Simulation summary

crystal	space group	experimental value	method	result
I-WCu2Se4	-	-	vdW-DF-cx	crystal density 6.45 g/cm^3; energy above the convex hull of competing phases 49 meV/atom
LiTa3O8	C2/c	-	DFT (r2SCAN)	crystal density 8.18 g/cm^3; energy above the convex hull of competing phases -10 meV/atom; E_coh per atom 7.05 eV atom⁻¹
In4Se3S	P63mc	-	r2SCAN+rVV10	crystal density 5.27 g/cm^3; energy above the convex hull of competing phases 8 meV/atom; E_coh per atom 3.38 eV atom⁻¹
Cd2Mg2Te3Se	Cm, monoclinic	-	r2SCAN+rVV10	crystal density 4.76 g/cm^3; energy above the convex hull of competing phases 34 meV/atom; E_coh per atom 2.91 eV atom⁻¹
GaGe2Sb	I-42d, tetragonal	-	r2SCAN+rVV10	crystal density 5.44 g/cm^3; energy above the convex hull of competing phases 111 meV/atom; E_coh per atom 3.48 eV atom⁻¹
Al5Co6Mn	Cmmm, orthorhombic	-	DFT (r2SCAN)	crystal density 6.58 g/cm^3; energy above the convex hull of competing phases 16 meV/atom; E_coh per atom 4.59 eV atom⁻¹; N(E_F) 0.37 per eV per atom
Li4V7O12	P21	-	r2SCAN+U	crystal density 4.49 g/cm^3; energy above the convex hull of competing phases 29 meV/atom
tetradymite-type Sb2Te2Se	R-3m	-	r2SCAN+rVV10	crystal density 6.15 g/cm^3; energy above the convex hull of competing phases -11 meV/atom; E_coh per atom 2.84 eV atom⁻¹
CrWV2	Immm, orthorhombic	-	DFT (r2SCAN)	crystal density 10.49 g/cm^3; energy above the convex hull of competing phases 54 meV/atom; E_coh per atom 5.19 eV atom⁻¹; N(E_F) 0.97 per eV per atom
TiScAs	P4/nmm, tetragonal	-	DFT-PBEsol	crystal density 5.36 g/cm^3; energy above the convex hull of competing phases -72 meV/atom; N(E_F) 1.02 per eV per atom
RuTlCs2F6	Fm-3m, cubic	-	DFT (r2SCAN)	crystal density 5.69 g/cm^3; energy above the convex hull of competing phases 17 meV/atom; E_coh per atom 3.91 eV atom⁻¹
4H-Ag	-	Ag (Fm-3m): cohesive energy 2.95 eV per atom (0 K); Ag (phase not stated): density 10.5 g/cm³ (293 K, cubic)	DFT (r2SCAN)	crystal density 10.35 g/cm^3; energy above the convex hull of competing phases 3 meV/atom; E_coh per atom 2.87 eV atom⁻¹; N(E_F) 0.26 per eV per atom
Mg2RuSn	P63/mmc	-	DFT (r2SCAN)	crystal density 5.77 g/cm^3; energy above the convex hull of competing phases 32 meV/atom; E_coh per atom 3.42 eV atom⁻¹; N(E_F) 0.53 per eV per atom
CaC2-type BaO2	-	density 5.43 g/cm³ (tetragonal)	DFT (r2SCAN)	crystal density 5.65 g/cm^3; energy above the convex hull of competing phases -188 meV/atom; E_coh per atom 4.66 eV atom⁻¹
CrGeS3	R-3	-	r2SCAN+rVV10	crystal density 3.79 g/cm^3; energy above the convex hull of competing phases 30 meV/atom; E_coh per atom 4.07 eV atom⁻¹
CoMn3Si	P213, cubic	-	DFT-PBEsol	crystal density 7.71 g/cm^3; energy above the convex hull of competing phases 61 meV/atom; N(E_F) 0.85 per eV per atom